DFT results

Crystal, Space group, System, Functional, Remark, Result
"AlN (wurtzite, P6_3mc)", -, -2% biaxial strain in the (0001) plane of the film, r²SCAN+rVV10, not checked against measurements, √(C_33^D/ρ) 11.69 km/s
the reaction CCCC* → CCC* + C* on Ir(111), -, -, harmonic transition-state theory on RPBE//rev-vdW-DF2, -, "200 °C forward rate constant, log10(k/s⁻¹) 2.0; 300 °C forward rate constant, log10(k/s⁻¹) 3.9; 400 °C forward rate constant, log10(k/s⁻¹) 5.3; 300 °C reverse rate constant per site at unit coverages, log10(k/s⁻¹) 0.3"
5-atom copper cluster supported on hydroxylated α-Al₂O₃(0001) bearing 15.3 bridging OH per square nanometre, -, "most stable cluster geometry obtained, surface reaction not included", DFT-PBEsol, the same calculation in r2SCAN+rVV10 missed its lab check, "−E_form per atom of the adsorbed cluster, relative to isolated adatoms (positive = stable) 1.38 eV; energy required to detach a single atom from the cluster onto the bare surface as an isolated adatom 1.70 eV; per-atom energy with the bulk metal as zero 1.75 eV; binding energy per atom relative to free atoms (positive = bound) 2.32 eV; ΔE of fission into supported clusters of size 3 and 2 1.82 eV"
gaseous GeH2F, -, name: fluorogermyl radical, ωB97X-D3(BJ), -, ZPE correction 0.441 eV
[Cr(C₆H₅N₃)(H₂O)₅]³⁺(aq), -, "octahedral, quartet, ligand bound by 1 ring N, protonated at ring N; ligand, in any protonation state: benzotriazole", ωB97M-V/SMD//B3LYP-D4 with no outer waters, -, energy of the highest occupied molecular orbital -9.521 eV; LUMO level (possibly a diffuse orbital) -0.645 eV; implicit solvation energy -1741.0 kJ/mol; μ (center-of-mass origin) 17.52 D
zinc blende InP, -, "calcium replacing indium (CaIn), q = -1, defect density 1×10²⁰ cm⁻³, without phonon-carrier scattering", HSE06 (partly with r²SCAN force constants) + T-matrix and Boltzmann transport, the same calculation in r2SCAN missed its lab check on dopants that give free carriers; the defect's scattering is probably a little low, relative reduction in κ_ph (300 K) 65 %; defect-induced thermal resistivity at room temperature 26 m K/kW
the gas-phase reaction SiHCl3 → SiHCl2 + Cl, -, -, PBE0-D3(BJ), not checked against measurements, "Δ_rH(298 K) 449.8 kJ/mol; ΔrS at 298 K, 1 bar 147 J/(mol K)"
amorphous In-Ga-Zn oxide (In:Ga:Zn = 1:1:4), -, "Zn atom (bonded to 5 O at 2.00 to 2.41 Å), defect-free, quenched sample 3", r²SCAN with semicore states, such values missed their lab check; a learned potential made the glass, ⁶⁷Zn quadrupole coupling C_Q (eQV_zz/h) 18.0 MHz
LiAl, "Fd3̄m, #227", Li_Al-V_Al pair, DFT-PBEsol, the same calculation in r2SCAN missed its lab check on diffusion in compounds; its lowest form is Li vacancy plus 2 × Li on Al's site, E_m 1.10 eV; migration barrier relative to the lowest metastable state along the path 0.95 eV; transition-state energy referenced to the unreconstructed defect 0.78 eV
wurtzite BeO, -, "boron replacing beryllium (BBe), +1 charge state, 1 × 10²⁰ defects per cm³, excluding scattering by free carriers, isotropic average", HSE06 (partly with r²SCAN force constants) + T-matrix and Boltzmann transport, the same calculation in r2SCAN missed its lab check on dopants that give free carriers, LTC at room temperature with the defect modelled solely by its mass difference ΔM 378 W m-1 K-1
polar o-phase (Pca21) ZrO₂ (100) film with 6 layers of metal ions and vacuum on both sides, -, "polar axis along c, 1×2 supercell, clean surfaces, 2 Al substituting for Zr in the second cation layer, 1 O vacancy, both per 51 Å² supercell", r²SCAN on r²SCAN+rVV10 geometries, the same calculation in r2SCAN+rVV10 missed its lab check; the doped film is only metastable; includes the doped film's leaving its phase with the dopants in the middle, E(Al in the given layer) − E(Al at the film center) 0.122 eV per Al
"tetragonal HfO₂ (P42/nmc) doped with nitrogen on 6.25% of the anion sites, charge-balanced by oxygen vacancies on 3.12% of the O sites", -, "no applied stress or strain, modeled with a Hf₃₂O₅₈N₄ cell", DFT-PBEsol, "not checked against measurements; the tetragonal cell is distorted, and is tetragonal only on average", average high-frequency dielectric constant ε_∞ 5.33
elementary step CH₃CCH* + * → CH₃C* + CH* on Al-terminated Al₃Ti(110), -, -, rev-vdW-DF2, this method missed its lab check, "activation barrier relative to the adsorbed reactant 0.96 eV; E_a,app (from the gas-phase reactant) -1.11 eV"
gas-phase dissociative electron attachment e⁻ + GeH2(SMe2) → GeH(SMe2) + H⁻, -, -, B2GP-PLYP-D3(BJ)//ωB97X-D3(BJ), not checked against measurements, thermodynamic threshold (T = 0 K) 2.38 eV
VN, "P6̄m2, #187", ruthenium replacing vanadium (Ru_V), DFT-r2SCAN, not checked against measurements, solution energy of Ru relative to bulk Ru and bulk V 3.67 eV
"In-Ga-Zn oxide (amorphous, 2:3:1 metal atomic ratio)", -, "O atom (bonded to 2 Ga and 1 Zn; 2.81 Å from the defect) at interstitial H (charge +1; as a hydroxyl; nearest metals Ga at 2.4 Å, In at 2.4 Å, Zn at 2.5 Å, Ga at 2.6 Å and Ga at 2.9 Å)", HSE06 on r²SCAN geometries, such values missed their lab check; a learned potential made the glass, ¹⁷O quadrupole coupling constant (C_Q) 4.47 MHz